{"formula": "Ba8 Bi4 O17", "sg": "Cm", "xc": "an optimally tuned hybrid with spin-orbit coupling", "theoretical band-gap energy [eV]": 2.21}